Simulation summary

the Ru(CH3)Cl(CO)3 + H → RuCl(CO)3 + CH4 reaction with all species adsorbed on Ru(0001) was studied in rev-vdW-DF2 (remark: this method missed its lab check; a much lower path may exist), where its activation barrier from the separately adsorbed reactants equals 1.27 eV.
the reaction MoO2(CH3)Cl* + H* → MoO2Cl* + CH4* on Mo(110) was studied in optB88-vdW//rev-vdW-DF2 (remark: the same calculation in rev-vdW-DF2 missed its lab check; the saddle is only one stage's, and another may be higher; DFT didn't follow the whole path), where its activation barrier from the separately adsorbed reactants equals 0.92 eV.